DFT results

According to r²SCAN+rVV10 + harmonic transition-state theory on rescaled r²SCAN geometries and vibrations, S hopping between interstitial positions in ZrSi₂ (#63) (in its stable configuration S displaces Si and occupies its site, along [100], where diffusion is fastest, H₂S and H₂ partial pressures of 1 bar each, dilute limit assumed, compound formation neglected) (remark: not checked against measurements; one saddle of the network is mostly a move of host atoms, with an assumed prefactor) has a log10 P (permeability in atoms/m/s, T = 100 °C) of -38.5, a log10 P (permeability in atoms/m/s, T = 400 °C) of -12.6 and a log10 P (permeability in atoms/m/s, T = 800 °C) of -0.4.
According to RPBE + harmonic transition-state theory on rescaled r²SCAN geometries and vibrations, Cl hopping between interstitial positions in IrO₂ (#136) (parallel to [001], the direction of highest diffusivity, in Cl₂ gas at 1 bar, treated as a dilute solid solution with no compound phases, at equilibrium Cl replaces one O and pushes it off its site) (remark: not checked against measurements; one saddle of the network is mostly a move of host atoms, with an assumed prefactor; an unconverged hop may be higher; a lower path may have been missed; reaching this path from the most stable site may cost more) has a log10 P (permeability in atoms/m/s, T = 100 °C) of -76.7, a log10 P (permeability in atoms/m/s, T = 400 °C) of -34.8 and a log10 P (permeability in atoms/m/s, T = 800 °C) of -15.3.
At the PBEsol + harmonic transition-state theory on rescaled r²SCAN geometries and vibrations level, Ar hopping between interstitial positions in Ru₂Al₃ (#139) (fastest in-plane direction within (001), 1 bar Ar, dilute limit, no compound formation) (remark: not checked against measurements; the small cell strains the interstitial, raising its energy; the small cell strains the saddle, raising its energy; a lower path may have been missed) shows a log10 P (permeability in atoms/m/s, T = 100 °C) of -134.7, a log10 P (permeability in atoms/m/s, T = 400 °C) of -68.0 and a log10 P (permeability in atoms/m/s, T = 800 °C) of -37.1.
According to r²SCAN+rVV10 + harmonic transition-state theory on rescaled r²SCAN geometries and vibrations, F hopping between interstitial positions in Ni₂Al₃ (#164) (fastest diffusion direction, in the (001) plane, p(HF) = p(H₂) = 1 bar, assuming a dilute solution and no compound formation) (remark: not checked against measurements; the barrier within one plane is at rougher settings; one saddle of the network is mostly a move of host atoms, with an assumed prefactor; one hop wasn't confirmed by a DFT saddle, so a barrier may be higher; reaching this path from the most stable site may cost more) has a log10 P (permeability in atoms/m/s, T = 100 °C) of 1.1, a log10 P (permeability in atoms/m/s, T = 400 °C) of 8.5 and a log10 P (permeability in atoms/m/s, T = 800 °C) of 12.0.
At the PBEsol + harmonic transition-state theory on rescaled r²SCAN geometries and vibrations level, S hopping between interstitial positions in ScAl (#221) (exposed to H₂S and H₂ at 1 bar each, extrapolated from infinite dilution, ignoring compound formation) (remark: not checked against measurements; the whole cell distorts at a saddle, so it may depend much on the cell's size; beyond the dilute limit, so only a formal value) shows a log10 P (permeability in atoms/m/s, T = 100 °C) of 10.5, a log10 P (permeability in atoms/m/s, T = 400 °C) of 14.7 and a log10 P (permeability in atoms/m/s, T = 800 °C) of 16.8.
At the PBEsol + harmonic transition-state theory on rescaled r²SCAN geometries and vibrations level, P migration by the interstitial mechanism in IrSi (Pnma) (at rest P takes a site of Si and pushes that atom out, in the fastest direction, along [010], under 1 bar each of PH3 and H2, as if the solution stayed dilute and no compound formed) (remark: not checked against measurements; the lowest interstitial has a host atom off its site, which may take a high barrier to reach; in the undisturbed crystal it would dissolve less, bind to vacancies more strongly and perhaps move faster; one saddle of the network is mostly a move of host atoms, with an assumed prefactor; one hop wasn't confirmed by a DFT saddle, so a barrier may be higher) shows a log10 P (permeability in atoms/m/s, T = 100 °C) of -18.9, a log10 P (permeability in atoms/m/s, T = 400 °C) of -0.5 and a log10 P (permeability in atoms/m/s, T = 800 °C) of 8.1.
According to RPBE + harmonic transition-state theory on rescaled r²SCAN geometries and vibrations, Cl hopping between interstitial positions in CoSi (#198) (exposed to HCl and H₂ at 1 bar each, extrapolated from infinite dilution, ignoring compound formation) (remark: not checked against measurements; the small cell strains the interstitial, raising its energy; the small cell strains the saddle, raising its energy; one saddle of the network is mostly a move of host atoms, with an assumed prefactor; an unconverged hop may be higher; a lower path may have been missed) has a log10 P (permeability in atoms/m/s, T = 100 °C) of -117.5, a log10 P (permeability in atoms/m/s, T = 400 °C) of -58.0 and a log10 P (permeability in atoms/m/s, T = 800 °C) of -30.3.
At the r²SCAN + harmonic transition-state theory level, Br hopping between interstitial positions in Al₃Sc (#221) (Br_Al at rest (Al ejected), p(Br₂) = 1 bar, infinite dilution, compound formation suppressed) (remark: not checked against measurements; the small cell strains the saddle, raising its energy) shows a log10 P (permeability in atoms/m/s, T = 100 °C) of -60.6, a log10 P (permeability in atoms/m/s, T = 400 °C) of -25.8 and a log10 P (permeability in atoms/m/s, T = 800 °C) of -9.6.
According to PBEsol + harmonic transition-state theory on rescaled r²SCAN geometries and vibrations, O hopping between interstitial positions in NiSi₂ (#225) (exposed to O₂ at 1 bar, extrapolated from infinite dilution, ignoring compound formation) (remark: not checked against measurements; beyond the dilute limit, so only a formal value) has a log10 P (permeability in atoms/m/s, T = 100 °C) of 21.3, a log10 P (permeability in atoms/m/s, T = 400 °C) of 19.9 and a log10 P (permeability in atoms/m/s, T = 800 °C) of 19.4.
According to r²SCAN+rVV10 + harmonic transition-state theory on rescaled r²SCAN geometries and vibrations, Cl hopping between interstitial positions in NbC (#225) (ground state Cl on a C site with the C atom pushed out, 1 bar each of HCl and H₂, dilute limit, no compound formation) (remark: not checked against measurements; the defect's cell may have distorted, which slightly raises its energy; the small cell strains the interstitial, raising its energy; the small cell strains the saddle, raising its energy; a lower path may have been missed; reaching this path from the most stable site may cost more) has a log10 P (permeability in atoms/m/s, T = 100 °C) of -140.7, a log10 P (permeability in atoms/m/s, T = 400 °C) of -70.4 and a log10 P (permeability in atoms/m/s, T = 800 °C) of -37.7.
According to PBEsol + harmonic transition-state theory on rescaled r²SCAN geometries and vibrations, P hopping between interstitial positions in Ta₂N (#162) (stable site: P in place of N, N pushed out, fastest path inside the (001) plane, 1 bar partial pressure of both PH₃ and H₂, dilute, no compound forming) (remark: not checked against measurements; the lowest interstitial has a host atom off its site, which may take a high barrier to reach; in the undisturbed crystal it would dissolve less, bind to vacancies more strongly and perhaps move faster; one saddle of the network is mostly a move of host atoms, with an assumed prefactor; reaching this path from the most stable site may cost more) has a log10 P (permeability in atoms/m/s, T = 100 °C) of -41.7, a log10 P (permeability in atoms/m/s, T = 400 °C) of -13.1 and a log10 P (permeability in atoms/m/s, T = 800 °C) of 0.3.
According to RPBE + harmonic transition-state theory on rescaled r²SCAN geometries and vibrations, S hopping between interstitial positions in RuO₂ (#136) (along the fastest axis, almost isotropic, H₂S and H₂ partial pressures of 1 bar each, dilute-solution approximation, compound formation neglected) (remark: not checked against measurements; run without spin, though r2SCAN would give the crystal moments; a lower path may have been missed) has a log10 P (permeability in atoms/m/s, T = 100 °C) of -51.3, a log10 P (permeability in atoms/m/s, T = 400 °C) of -19.8 and a log10 P (permeability in atoms/m/s, T = 800 °C) of -5.1.
According to RPBE + harmonic transition-state theory on rescaled r²SCAN geometries and vibrations, B migration by the interstitial mechanism in Pd2Si (P-62m) (in the fastest direction, nearly isotropic, under 1 bar each of B2H6 and H2, as if the solution stayed dilute and no compound formed) (remark: not checked against measurements) has a log10 P (permeability in atoms/m/s, T = 100 °C) of 0.5.
At the PBEsol + harmonic transition-state theory on rescaled r²SCAN geometries and vibrations level, Cl hopping between interstitial positions in Ta₂AlC (#194) (fastest diffusion direction, in the (001) plane, p(HCl) = p(H₂) = 1 bar, assuming a dilute solution and no compound formation) (remark: not checked against measurements) shows a log10 P (permeability in atoms/m/s, T = 100 °C) of -50.9, a log10 P (permeability in atoms/m/s, T = 400 °C) of -20.5 and a log10 P (permeability in atoms/m/s, T = 800 °C) of -6.4.
At the r²SCAN + harmonic transition-state theory level, Br hopping between interstitial positions in VSi₂ (#180) (stable site: Br in place of Si, Si pushed out, fastest path inside the (001) plane, 1 bar partial pressure of both HBr and H₂, dilute, no compound forming) (remark: not checked against measurements; the lowest interstitial has a host atom off its site, which may take a high barrier to reach; in the undisturbed crystal it would dissolve less, bind to vacancies much more strongly and perhaps move faster; the small cell strains the saddle, raising its energy) shows a log10 P (permeability in atoms/m/s, T = 100 °C) of -123.0, a log10 P (permeability in atoms/m/s, T = 400 °C) of -60.9 and a log10 P (permeability in atoms/m/s, T = 800 °C) of -32.1.
At the RPBE + harmonic transition-state theory on rescaled r²SCAN geometries and vibrations level, Br hopping between interstitial positions in RuSi (#221) (via kick-out of Si by Br, p(HBr) = p(H₂) = 1 bar, assuming the dilute limit and no compound formation) (remark: not checked against measurements; the small cell strains the interstitial, raising its energy; the small cell strains the saddle, raising its energy; one saddle of the network is mostly a move of host atoms, with an assumed prefactor; the barrier differs much at the rougher settings that chose the path) shows a log10 P (permeability in atoms/m/s, T = 100 °C) of -142.3, a log10 P (permeability in atoms/m/s, T = 400 °C) of -71.2 and a log10 P (permeability in atoms/m/s, T = 800 °C) of -38.2.